Calculated properties

Task: estimate the DFT (r2SCAN) result for Rb2SiSb2 in Ibam.
Answer: V/N 39.5 Å³ per atom

Task: estimate the DFT-PBEsol result for Hg2SnGeP4 in I-4.
Answer: V/N 23.6 Å³ per atom

Task: estimate the PET-OMat-S (machine-learned potential) result for AlGaBSb3 in Cc (P1 chemical order, 71% hetero-pairs).
Answer: formation energy from the elements 0.10 eV per atom

Task: estimate the PET-OMAD-S (machine-learned potential) result for WNb6 in R-3.
Answer: wavenumber of the lowest-lying optical phonon at the Brillouin zone centre (negative if imaginary) 104.3 cm^-1

Q: What does rVV10 give for ZnPd4Co in P4/mmm?
A: The formation energy from the elements is -0.18 eV per atom.

Q: What does DFT-PBEsol give for AlMoTi2 in P4/mmm (remark: without LO-TO splitting)?
A: The highest-frequency Γ mode without LO–TO splitting is 316 cm^-1.

Q: What does DFT (r2SCAN) give for Zn2Ni9Fe in P4/mmm (under 2.5 GPa pressure)?
A: The total magnetic moment per atom is 0.65 μB/atom.

Q: What does DFT-PBEsol give for Y3MgLi2S6 in C2/m?
A: The wavenumber of the lowest-lying optical phonon at the Brillouin zone centre (negative if imaginary) is 103.7 cm^-1.